compound; symmetry; system; method; remark; formation energy [eV]
monoclinic ordered Sc2P0.5As0.5Bi; #10; neutral Sc monovacancy (next to 1 As, 3 Bi and 2 P), 32-site supercell, all Δμ = 0 relative to the elemental phases; DFT-PBEsol; -; 3.30
tetragonal Pd2CuIn; #139; neutral Cu-on-In antisite, 32-site supercell, all Δμ = 0 relative to the elemental phases; DFT-r2SCAN; -; 1.23
triclinic Nb3Se5; #1; neutral Se monovacancy (site 7 of 10), in the niobium-rich limit, using a cell of 48 atoms; optB88-vdW; doubtful: it includes the strain energy of another functional's geometry; 1.56
GaAl3Sb4; Amm2; neutral Sb vacancy (next to 2 Al and 2 Ga), 32-atom cell, from the pure elements; PET-OMAD-S (machine-learned potential); -; 2.99
cubic CuSn2S4; #227; neutral S-on-Cu antisite, 28-site supercell, all Δμ = 0 relative to the elemental phases; vdW-DF2; doubtful: it includes the strain energy of another functional's geometry; 2.54
monoclinic Li2LaYTe4; #10; neutral Li-on-Y antisite, 32-site supercell, all Δμ = 0 relative to the elemental phases; DFT-r2SCAN; -; 4.34
monoclinic Y2I3; #12; neutral Y monovacancy (9-fold site), in the iodine-rich limit, using a cell of 30 atoms; MS0; doubtful: it includes the strain energy of another functional's geometry; -1.60
hexagonal TaAl; #194; neutral Ta monovacancy, in the tantalum-rich limit, using a cell of 36 atoms; DFT-PBEsol; -; 3.35